Computed values

a single Ta adatom on Si(111), with one H on each top Si atom, including any reaction with the surface by GGA-PBEsol (remark: the same calculation in r2SCAN+rVV10 missed its lab check; it reacts with the surface, and a lower structure may well be missing) → E_b = E_slab + E_atom − E_slab+atom 5.74 eV